DFT results

3C-carborundum, platinum-on-carbon substitution, charge +2, no free-carrier scattering, 1e20 defects/cm³ | HSE06 (partly with r2SCAN force constants) + T-matrix and Boltzmann transport (remark: the same calculation in r2SCAN missed its lab check on dopants that give free carriers; from a small supercell, whose images affect the defect strongly) | mean phonon-defect scattering rate from the mass change alone (2 THz) 4.7 ns⁻¹ | mean phonon-defect scattering rate from the mass change alone (3 THz) 65 ns⁻¹ | mean phonon-defect scattering rate from the mass change alone (4 THz) 840 ns⁻¹ | mean phonon-defect scattering rate from the mass change alone (6 THz) 130 ns⁻¹ | mean phonon-defect scattering rate from the mass change alone (8 THz) 66 ns⁻¹ | mean phonon-defect scattering rate from the mass change alone (12 THz) 78 ns⁻¹